First-principles data

Crystal; Symmetry; Functional; Result
Ag6V2O13As2; C2/c, #15; DFT (r2SCAN); "bulk modulus divided by modulus of rigidity 4.55; longitudinal sound velocity 4.15 km/s; transverse sound velocity 1.71 km/s; mean sound velocity vm 1.93 km/s; Debye characteristic temperature 244 K; minimum phonon thermal conductivity 0.75 W/(m·K)"
AuIrCa4; C2/c, #15; DFT (r2SCAN); "CIE L* 79; CIE 1976 a* coordinate -2; yellowness (b*) 9; C* value in CIELAB color space 9"
Ca6Pd2AuN; P21/c; DFT (r2SCAN); "number of 4d electrons per palladium atom in filled states 9.7; normalized first moment of the occupied Pd 4d projected density of states about EF -2.72 eV; number of 5d electrons per gold atom in filled states 9.9; normalized first moment of the occupied Au 5d projected density of states about EF -4.77 eV; number of 2p electrons per nitrogen atom in filled states 4.9; normalized first moment of the occupied N 2p projected density of states about EF -2.39 eV"
CuRhLa2; Amm2, #38; DFT (r2SCAN); "⟨q_Bader⟩(La) 1.24 e; ⟨q_Bader⟩(Rh) -1.47 e; ⟨q_Bader⟩(Cu) -1.01 e"
Y2ZnTiO6; P21/c; hybrid DFT (HSE06); "theoretical minimum direct band gap 4.82 eV; theoretical electronic band gap Eg with SOC included 4.81 eV"
PdBi2Li8O10; C2/m, #12; DFT (r2SCAN); "⟨q_Bader⟩(Li) 0.90 e; ⟨q_Bader⟩(Bi) 2.55 e; ⟨q_Bader⟩(Pd) 0.76 e; ⟨q_Bader⟩(O) -1.31 e"
CeHICl; P6_3mc, #186; hybrid DFT (HSE06); theoretical E_gap 4.1 eV
RhMnSi; P-62m, #189; DFT (r2SCAN); "ρλ product along the least favorable axis 43.4 ×10⁻¹⁶ Ω m²; current spin polarisation P -12 %"
Pt3Rh4V; I4/mmm, #139; DFT (r2SCAN); "average Bader volume per V atom 8.8 Å^3; average Bader volume per Rh atom 14.1 Å^3; average Bader volume per Pt atom 16.1 Å^3"
La2YC6; C2/m; DFT (r2SCAN); "average Bader volume per La atom 20.4 Å^3; average Bader volume per Y atom 14.1 Å^3; average Bader volume per C atom 14.9 Å^3"
Sr4Sn4O11; P1; hybrid DFT (HSE06); theoretical E_gap 1.9 eV
V6Mo5Ni; Immm; DFT (r2SCAN); "interband part of Im ε(ω) at a photon energy of 0.5 eV 149; interband part of Im ε(ω) at a photon energy of 0.75 eV 92; interband part of Im ε(ω) at a photon energy of 1 eV 83; interband part of Im ε(ω) at a photon energy of 1.25 eV 60; interband part of Im ε(ω) at a photon energy of 1.5 eV 41; interband part of Im ε(ω) at a photon energy of 2 eV 30"
Y3Mg4; I4/mmm; DFT (r2SCAN); "distance between nearest magnesium atoms 3.11 Å; Y–Mg nearest-neighbor distance 3.37 Å"
PbPuAs2O8; C2/m, #12; DFT (r2SCAN); "average Bader volume per Pb atom 22.8 Å^3; average Bader volume per Pu atom 16.4 Å^3; average Bader volume per As atom 8.1 Å^3; average Bader volume per O atom 16.8 Å^3"
CuZrSi; P4/nmm, #129; DFT (r2SCAN); "interband part of Im ε(ω) at a photon energy of 3 eV 13; interband part of Im ε(ω) at a photon energy of 5 eV 11"
MgBi6Ba3Se13; P2_1/m, #11; r²SCAN+rVV10; "energy above the ground-state hull 0.0 meV/atom; atomisation energy per atom 3.64 eV per atom; density 6.73 g/cm^3; formation enthalpy with spin-orbit coupling -1.013 eV per atom"
Zr8Si; I4/mmm, #139; DFT (r2SCAN); "interband part of Im ε(ω) at a photon energy of 3 eV 16; interband part of Im ε(ω) at a photon energy of 5 eV 8.7"
RbTlSe; P3m1; r²SCAN+rVV10 shifted to the HSE06 gap; "n(0) 2.43; electronic contribution to the dielectric constant 5.88; refractive index at a wavelength of 589 nm 2.87; optical birefringence (λ → ∞) 0.109; birefringence at 589 nm 0.090; direct absorption edge (α = 1 μm⁻¹) 2.12 eV"
δ-ZnAu2C4N4; C2/c, #15; DFT (r2SCAN); "energy above the ground-state hull 281 meV/atom; atomisation energy per atom 5.04 eV per atom; density 4.52 g/cm^3; formation enthalpy with spin-orbit coupling 0.224 eV per atom"
Ni2CuSe4; Cmmm, #65; DFT (r2SCAN); "elastic constant C44 35.0 GPa; elastic constant C55 28.9 GPa; elastic constant C66 29.1 GPa"
C2H5FeN2O2S; P2_1/c, #14; r²SCAN+rVV10; "number of 2p electrons per nitrogen atom in filled states 2.9; VBM-referenced center of mass of the occupied N 2p partial DOS -6.53 eV; number of 1s electrons per hydrogen atom in filled states 0.7; VBM-referenced center of mass of the occupied H 1s partial DOS -5.30 eV; number of 3p electrons per sulfur atom in filled states 4.2; VBM-referenced center of mass of the occupied S 3p partial DOS -3.18 eV"
YLaNa2Te4; P2/m, #10; r²SCAN+rVV10; "electric field gradient (EFG) Vzz at lanthanum nuclei 1.35 ×10²¹ V/m²; asymmetry parameter η of the La EFG tensor 0.59; magnitude of CQ(La) 6.71 MHz; highest NQR transition frequency for La 1.38 MHz; electric field gradient (EFG) Vzz at yttrium nuclei 0.50 ×10²¹ V/m²; asymmetry parameter η of the Y EFG tensor 0.94"
CsC6HO4Cl2·2H2O; P2_1/c, #14; r²SCAN+rVV10; "H–O nearest-neighbor distance 0.97 Å; C–O nearest-neighbor distance 1.23 Å; distance between nearest carbon atoms 1.37 Å; C–Cl nearest-neighbor distance 1.73 Å; Cs–O nearest-neighbor distance 3.03 Å"
Mg3Ge6P8; P4_332, #212; DFT (r2SCAN); formation enthalpy -0.3 eV per atom
Pu2CeSr3N6; C2/m, #12; DFT (r2SCAN); cell volume per atom 17 A^3/atom
AlZrHf; P6_3/mmc, #194; DFT (r2SCAN); "unscreened free-carrier plasma energy ħω_p 3.98 eV; smallest principal value of unscreened ħω_p 3.48 eV; lowest plasmon excitation energy 16.23 eV; solar absorptance of an opaque sample 46 %; fraction of daylight transmitted by a 10-nm-thick film 22 %; hyperbolic window width 0.00 eV"
La4CICl4; C2/m, #12; r²SCAN+rVV10; "La–C nearest-neighbor distance 2.57 Å; La–Cl nearest-neighbor distance 2.89 Å; La–I nearest-neighbor distance 3.35 Å"
BiLa3K4S8; R-3m, #166; r²SCAN+rVV10; "electric field gradient (EFG) Vzz at lanthanum nuclei 5.94 ×10²¹ V/m²; asymmetry parameter η of the La EFG tensor 0.03; magnitude of CQ(La) 29.6 MHz; highest NQR transition frequency for La 6.33 MHz; electric field gradient (EFG) Vzz at bismuth nuclei -4.45 ×10²¹ V/m²; asymmetry parameter η of the Bi EFG tensor 0.00"
Cu3Ni; Cmmm, #65; DFT (r2SCAN); "number of 3d electrons per nickel atom in filled states 8.9; normalized first moment of the occupied Ni 3d projected density of states about EF -1.67 eV; number of 3d electrons per copper atom in filled states 9.8; normalized first moment of the occupied Cu 3d projected density of states about EF -3.00 eV"
InSbSe2; R-3m, #166; r²SCAN+rVV10; "average Bader volume per In atom 24.6 Å^3; average Bader volume per Sb atom 23.6 Å^3; average Bader volume per Se atom 29.2 Å^3"
IrNiS4; P2_1/c, #14; DFT (r2SCAN); electronic DOS at the Fermi energy 0.16 per eV per atom
V4FeNi15; P4/mmm; DFT (r2SCAN); "magnetic polarization J 0.45 T; spin polarization ratio at the Fermi level 76 %"